At the r²SCAN+rVV10 level, Co(CO)3(NO) adsorbed on a full inhibitor layer of aniline (bound by aniline → C6H6N* + ½ H2; 4.5 per nm²), less one molecule per cell, on pristine TiN(100) (supercell area of 1.78 nm²) (remark: it binds more strongly between the inhibitors) shows a d_min(C_molecule–H_inhibitor) of 2.46 Å, a height of the precursor's Co relative to the undisturbed layer's topmost non-H atom of 0.9 Å and a net QTAIM (Bader) charge of the adsorbed species of -0.03 e. At the transition-state theory on HSE06-D3(BJ)//r²SCAN+rVV10 level, the reaction Ru(PhEt)(Et-chd) → C16H21Ru* + H* (by C-H scission; Ru(PhEt)(Et-chd) = (1-ethyl-1,4-cyclohexadiene)(ethylbenzene)ruthenium) on native oxide of molybdenum, modeled as amorphous MoO3 with 4.1 OH per nm² (1.46 nm² periodic slab, gas held at 10 Pa) (remark: r2SCAN+rVV10 missed its lab check on sticking probabilities; a by-product's leaving isn't counted; a lower path may exist; an upper limit; from a constrained structure, not a true saddle; its electronic state is in doubt; one patch of a glass that a learned potential made; other bonds change too; the product can fall back, so it assumes a further step that takes 1 s; with estimated vibrations) shows a log10(net TOF / s⁻¹) at 150 °C, without competing reactions of -6.0, a log10(net TOF / s⁻¹) at 250 °C, without competing reactions of -2.4, a log10(net TOF / s⁻¹) at 350 °C, without competing reactions of 0.1 and a log10(net TOF / s⁻¹) at 450 °C, without competing reactions of 0.8. According to transition-state theory on optB88-vdW//r²SCAN+rVV10, tetrakis(dimethylamido)hafnium adsorbed on a full inhibitor layer of octylphosphonic acid (bound by OctPO3H2 + OH* → PC8H17O3* + H* + H2O; 5.0 per nm²) on amorphous HfO2 with 6.7 OH per nm² (1.19 nm² cell, gas at 10 Pa) (remark: not checked against measurements; one patch of a glass that a learned potential made; the reference layer relaxed to a lower form; with estimated vibrations) has a log10(equilibrium coverage) of the molecularly adsorbed species at 250 °C, as a fraction of sites and with reactions neglected of -8.1. According to transition-state theory on rev-vdW-DF2//r²SCAN+rVV10, the reaction Mo(NtBu)2(NMe2)* + H2 → MoH(NtBu)(NHtBu)(NMe2)* on Cu2O(100) with 5.6 bridging OH per nm² (a model of copper's native oxide), carrying the product of O-H* + Mo(NtBu)2(NMe2)2 → O-Mo(NtBu)2(NMe2)* + HNMe2 (1.43 nm² periodic slab, gas held at 10 Pa) (remark: not checked against measurements; a higher saddle may lie on the way; the product can fall back, so it assumes a further step that takes 1 s; with estimated vibrations) has a log10(net TOF / s⁻¹) at 150 °C, without competing reactions of -15.8, a log10(net TOF / s⁻¹) at 250 °C, without competing reactions of -15.1, a log10(net TOF / s⁻¹) at 350 °C, without competing reactions of -14.5 and a log10(net TOF / s⁻¹) at 450 °C, without competing reactions of -14.2. According to transition-state theory on r²SCAN+rVV10, bis(ethylcyclopentadienyl)ruthenium adsorbed on a full inhibitor layer of (3-aminopropyl)triethoxysilane (bound by APTES → SiC9H22NO3* + ½ H2; 1.3 per nm²), less one molecule per cell, on bare Ru(0001) (1.57 nm² cell, gas at 10 Pa) (remark: not checked against measurements; with estimated vibrations) has a log10(equilibrium coverage) of the molecularly adsorbed species at 250 °C, as a fraction of sites and with reactions neglected of 0.0. According to r²SCAN+rVV10, the reaction O-[C5H10F3Si]* + Ru(EtCp)2 → O-Ru(EtCp)* + [C5H10F3Si]EtCp (Ru(EtCp)2 = bis(ethylcyclopentadienyl)ruthenium) at a full inhibitor layer of (dimethylamino)dimethyl(3,3,3-trifluoropropyl)silane (bound by SiMe2(C2H4CF3)(NMe2) + H* → SiC5H10F3* + C2H7N; 2.1 per nm²) on non-crystalline SiO2 with 4.1 surface OH groups per square nanometer (supercell area of 1.45 nm²) (remark: one patch of a glass that a learned potential made; the slab has a lower form) has a length of the reacting Si–C bond in the transition-state structure of 2.05 Å, a length of the reacting Ru–O bond in the transition-state structure of 3.17 Å, a length of the reacting Si–O bond in the transition-state structure of 2.55 Å, a smallest of 5 reacting Ru–C interatomic distances at the saddle point of 2.16 Å and a reacting ruthenium–carbon distance at the transition state, longest of 5 of 2.30 Å. According to transition-state theory on optB88-vdW//r²SCAN+rVV10, the reaction CH3O3S* → CH3O2S* + O* at a full inhibitor layer of methanesulfonic acid (bound by MeSO3H → CH3SO3* + ½ H2; 5.9 per nm²) on clean Mo(110) surface (supercell area of 1.54 nm²) (remark: r2SCAN+rVV10 missed its lab check on layers' densities and losses; the products may lie far above their lowest places; with estimated vibrations) has a base-10 logarithm of the reverse rate coefficient in s⁻¹ at 250 °C of 4.1. According to transition-state theory on optB88-vdW//r²SCAN+rVV10, tetrakis(dimethylamido)hafnium adsorbed on a full inhibitor layer of aniline (bound by aniline → C6H6N* + ½ H2; 3.7 per nm²), less one molecule per cell, on bare Cu(110) (1.08 nm² cell, gas at 10 Pa) (remark: not checked against measurements; with estimated vibrations) has a log10(equilibrium coverage) of the molecularly adsorbed species at 250 °C, as a fraction of sites and with reactions neglected of -4.2. According to transition-state theory on optB88-vdW//r²SCAN+rVV10, the reaction C4H9S* → C4H9* + S* at a full inhibitor layer of butanethiol (bound by BuSH → C4H9S* + ½ H2; 6.1 per nm²) on clean Co(0001) surface (supercell area of 1.47 nm²) (remark: r2SCAN+rVV10 missed its lab check on layers' densities and losses; other bonds change too; the product can fall back, so it assumes a further step that takes 1 s; the products may lie far above their lowest places; with estimated vibrations) has a log10(net TOF / s⁻¹) at 150 °C, without competing reactions of -9.2 and a log10(net TOF / s⁻¹) at 250 °C, without competing reactions of -7.5. According to transition-state theory on rev-vdW-DF2//r²SCAN+rVV10, the reaction Mo(NtBu)2(NMe2)* + H2 → MoH(NtBu)(NHtBu)(NMe2)* on hydroxylated monoclinic ZrO2(-111), with 4.5 bridging OH per nm², carrying the product of O-H* + Mo(NtBu)2(NMe2)2 → O-Mo(NtBu)2(NMe2)* + HNMe2 (1.33 nm² periodic slab, gas held at 10 Pa) (remark: not checked against measurements; the product can fall back, so it assumes a further step that takes 1 s; with estimated vibrations) has a log10(net TOF / s⁻¹) at 150 °C, without competing reactions of -17.5, a log10(net TOF / s⁻¹) at 250 °C, without competing reactions of -15.6, a log10(net TOF / s⁻¹) at 350 °C, without competing reactions of -15.0 and a log10(net TOF / s⁻¹) at 450 °C, without competing reactions of -14.6. According to transition-state theory on optB88-vdW//r²SCAN+rVV10, diethylzinc adsorbed on a full inhibitor layer of (dimethylamino)trimethylsilane (bound by SiMe3(NMe2) + H* → SiC3H9* + C2H7N; 2.7 per nm²) on amorphous Al2O3 with 7.2 OH per nm² (1.11 nm² cell, gas at 10 Pa) (remark: not checked against measurements; one patch of a glass that a learned potential made; the slab has a lower form; with estimated vibrations) has a log10(equilibrium coverage) of the molecularly adsorbed species at 250 °C, as a fraction of sites and with reactions neglected of -5.3. At the transition-state theory on optB88-vdW//r²SCAN+rVV10 level, the reaction MoO2Cl2 → MoOCl2* + O* at a full inhibitor layer of aniline (bound by aniline → C6H6N* + ½ H2; 3.9 per nm²) on distorted cubic TaN(100), bare (1.54 nm² periodic slab, gas held at 10 Pa) (remark: not checked against measurements; from a constrained structure, not a true saddle; its electronic state is in doubt; other bonds change too; the adsorbed precursor is ionized, so this holds only at about one per cell; the ideal slab's distortion is peculiar to this cell; with estimated vibrations) shows a k_B T² d ln k/dT for the reaction from the adsorbed state at 400 °C of 0.48 eV and a log10 of the surface reaction rate constant relative to the adsorbed state, k in s⁻¹, T = 400 °C of 6.3. At the transition-state theory on optB88-vdW//r²SCAN+rVV10 level, bis(2,4-dimethylpentadienyl)ruthenium adsorbed on clean Pt(111) surface (supercell area of 1.07 nm²) (remark: not checked against measurements; its electronic state is in doubt; the adsorbed molecule has a nearly broken bond) shows an Arrhenius activation energy of molecular desorption at 250 °C of 2.36 eV, a log10 of the molecular desorption rate constant in s⁻¹ at 150 °C of -8.1, a log10 of the molecular desorption rate constant in s⁻¹ at 250 °C of -2.7, a log10 of the molecular desorption rate constant in s⁻¹ at 350 °C of 1.0 and a log10 of the molecular desorption rate constant in s⁻¹ at 450 °C of 3.6. At the transition-state theory on HSE06-D3(BJ)//r²SCAN+rVV10 level, the reaction MoF6 → MoF5* + F* (opening one of the surface's Si-Ge bonds) on Si0.5Ge0.5(100)-(2×1):H (1 H per dimer atom) (1.22 nm² periodic slab, gas held at 10 Pa) (remark: r2SCAN+rVV10 missed its lab check on sticking probabilities; a spin crossing wasn't calculated; an electron probably moves on adsorption; from a constrained structure, not a true saddle; its electronic state is in doubt; one random arrangement of the alloy; the path was followed in a higher electronic state; the product can fall back, so it assumes a further step that takes 1 s; with estimated vibrations) shows a log10(net TOF / s⁻¹) at 150 °C, without competing reactions of -4.8, a log10(net TOF / s⁻¹) at 250 °C, without competing reactions of -6.4, a log10(net TOF / s⁻¹) at 350 °C, without competing reactions of -7.4 and a log10(net TOF / s⁻¹) at 450 °C, without competing reactions of -8.2. According to optB88-vdW//r²SCAN+rVV10, the reaction MoOF3* + H2 → MoHOF2* + HF on MoOF4-reacted amorphous WO3 (4.1 OH/nm², tungsten native-oxide model), i.e. after O-H* + MoOF4 → O-MoOF3* + HF (supercell area of 1.46 nm²) (remark: not checked against measurements; one patch of a glass that a learned potential made; the precursor's own reaction is doubtful) has a ΔE‡ (from the adsorbed state) of 1.50 eV, a ΔE_TS (vs. separated reactants) of 1.31 eV, a ΔE_rxn (separated reactants → adsorbed products) of 1.14 eV, an E(separated products) − E(separated reactants) of 1.63 eV, an annealed-surface reaction energy, separated reactants to separated products of 1.32 eV and a product desorption energy of 0.49 eV. According to transition-state theory on rev-vdW-DF2//r²SCAN+rVV10, the reaction O-H* + HfCl4 → O-HfCl3* + HCl at a full inhibitor layer of butanethiol (bound by BuSH + OH* → C4H9S* + H2O; 5.7 per nm²), less one molecule per cell, on wurtzite CoO(0001) with 5.7 bridging OH per nm² (a model of native cobalt oxide) (1.40 nm² periodic slab, gas held at 10 Pa) (remark: not checked against measurements; from a constrained structure, not a true saddle; the top may be a constrained point on the way into the layer; this method nearly closes the oxide's gap; with estimated vibrations) has a log10 of the surface reaction rate constant relative to the adsorbed state, k in s⁻¹, T = 250 °C of 3.3. According to transition-state theory on optB88-vdW//r²SCAN+rVV10, the reaction WF6 → WF5* + F* at a full inhibitor layer of acetic acid (bound by AcOH → C2H3O2* + ½ H2; 7.4 per nm²) on clean W(110) surface (1.48 nm² periodic slab, gas held at 10 Pa) (remark: not checked against measurements; from a constrained structure, not a true saddle; the inhibitors move aside, over an unknown barrier; the top may be a constrained point on the way into the layer; with estimated vibrations) has a base-10 logarithm of the reverse rate coefficient in s⁻¹ at 400 °C of -2.5. According to optB88-vdW//r²SCAN+rVV10, the reaction MoCl5 → MoCl4* + Cl* at a full inhibitor layer of (dimethylamino)trimethylsilane (bound by SiMe3(NMe2) + H* → SiC3H9* + C2H7N; 2.8 per nm²) on hydroxylated (0001) face of hexagonal wurtzite ZnO with OH in bridging positions at 5.6 groups per nm² (supercell area of 1.44 nm²) (remark: not checked against measurements; in the adsorbed product the ligand only bridges to the surface; the polar slab has an unscreened field) has a ΔE_rxn (separated reactants → adsorbed products) of -0.26 eV. At the r²SCAN+rVV10 level, a full inhibitor layer of pyridine (bound by pyridine → pyridine*) on disordered RuO2 layer on Ru(0001), with 3.8 OH per nm² (a model of ruthenium's native oxide) (surface cell area 1.57 nm², 1.9 molecules nm⁻²) (remark: one more molecule would fit; one patch of a glass that a learned potential made) shows a mean d(N-Ru) of the bonds to the surface of 2.07 Å, an average Bader partial charge of the largest surface-bound fragment of a molecule of 0.17 e and a μ_cell(inhibited) − μ_cell(uninhibited), positive for the positive end outward of 2.00 e Å. At the transition-state theory on optB88-vdW//r²SCAN+rVV10 level, the reaction PH2(tBu) → PH(tBu)* + H* (PH2(tBu) = (tert-butyl)phosphine) on bare Ge(100), with buckled dimers (p(2×2)) (1.28 nm² cell, gas at 10 Pa) (remark: r2SCAN+rVV10 missed its lab check on sticking probabilities; a lower path may exist; the product can fall back, so it assumes a further step that takes 1 s) shows a log10(net TOF / s⁻¹) at 150 °C, without competing reactions of 1.5, a log10(net TOF / s⁻¹) at 250 °C, without competing reactions of 0.2, a log10(net TOF / s⁻¹) at 350 °C, without competing reactions of -1.9 and a log10(net TOF / s⁻¹) at 450 °C, without competing reactions of -3.4. At the transition-state theory on optB88-vdW//r²SCAN+rVV10 level, tetrakis(ethylmethylamido)hafnium adsorbed on Si(100)-2×1 fully covered by H–Si–Si–NH2 dimers with the same orientation along the row (supercell area of 1.18 nm²) (remark: not checked against measurements; crowded by its periodic images) shows an Arrhenius activation energy of molecular desorption at 250 °C of 1.10 eV, a log10 of the molecular desorption rate constant in s⁻¹ at 150 °C of 8.0, a log10 of the molecular desorption rate constant in s⁻¹ at 250 °C of 10.5 and a log10 of the molecular desorption rate constant in s⁻¹ at 350 °C of 12.2. According to r²SCAN+rVV10, the reaction Co(C5H5)* + H2 → CoH(C5H5)* + H* (with that H on an atom that held the fragment) on amorphous Si3N4 with 4.3 NH2 and 4.3 NH per nm², carrying the product of N-H* + CoCp2 → N-Co(C5H5)* + CpH (1.16 nm² cell) (remark: not checked against measurements; its edge-sharing tetrahedra may be unusually reactive; one patch of a glass that a learned potential made; the precursor's own reaction is doubtful; the reference surface relaxed to a lower form; the slab has a lower form) has a ΔE_TS (vs. separated reactants) of 0.38 eV and a reaction energy to the adsorbed products relative to the separated reactants (annealed surface) of -0.64 eV.